Calculated properties

Ni-Pd-Zn compound NiPd₃Zn (#129) by DFT-r2SCAN (remark: the magnetic order is undecided) → maximum on-site magnetic moment 0.91 μ_B, saturation magnetisation μ_0M_s 0.18 T, magnitude of the spin polarization at the Fermi level 35 %, E(lowest non-FM order) − E(FM) 0.4 meV per magnetic atom
O₈RbS₂Sc (#164) by DFT-HSE06 → calculated Eg (direct) 6.22 eV
Mn₄STe₃ (#63) by r²SCAN+rVV10 → maximum on-site magnetic moment 4.29 μ_B, saturation magnetisation μ_0M_s 0.00 T, E(lowest non-FM order) − E(FM) -174 meV per magnetic atom
LiScS₂ (lithium scandium sulfide) (#6) by DFT-r2SCAN → enthalpy of formation -1.99 eV per atom